First-principles data

[mTASK] YBiO4(001) slab in P2/c, 5.4 Å thick film: electron affinity χ = 4.58 eV
[HISS] Ba3Al2GeSi(100) slab in Imm2, 10.7 Å thick film (remark: doubtful: it includes the strain energy of another functional's geometry): surface energy = 0.86 J m⁻²